Compound & Space group & System & Method & Remark & Workfunction [eV] \\
\hline
AgIn & P6/mmm & (101̄0) slab, d_slab = 18.1 Å & r2SCAN meta-GGA & - & 4.06 \\
Ni2Zr2Ge3 & Cmcm & (010) surface, 8.5 Å film & N12 & - & 3.91 \\
Cr₄Fe & C2/m & (1 0 0) slab, d_slab = 11.5 Å & TM & - & 4.37 \\
Ag2Cu5 & I4/mmm & (100) surface, 4.1 Å film & HSE06 hybrid DFT & doubtful & 4.11 \\